Computed values

1. S/Ru(10-10) (single adatom): transition-state theory on RPBE with PBEsol's prefactor (remark: the same calculation in r2SCAN+rVV10 missed its lab check on barriers; the slab's magnetism may be an artefact) single-path hopping rate in the second most favorable direction at 25 °C 1100 s⁻¹, single-path hopping rate in the second most favorable direction at 100 °C 94000 s⁻¹, single-path hopping rate in the second most favorable direction at 250 °C 1.5e+07 s⁻¹, single-path hopping rate in the second most favorable direction at 400 °C 2.4e+08 s⁻¹
2. isolated Na atom on bare Ge(100) with tilted surface dimers in p(2×2) order: transition-state theory on PBEsol with r2SCAN+rVV10's prefactor (remark: the same calculation in r2SCAN+rVV10 missed its lab check on barriers; it lies within the top layers, so is no ordinary adatom) single-path hopping rate in the second most favorable direction at 25 °C 2.5e+07 s⁻¹, single-path hopping rate in the second most favorable direction at 100 °C 2.2e+08 s⁻¹, single-path hopping rate in the second most favorable direction at 250 °C 2.7e+09 s⁻¹, single-path hopping rate in the second most favorable direction at 400 °C 1.1e+10 s⁻¹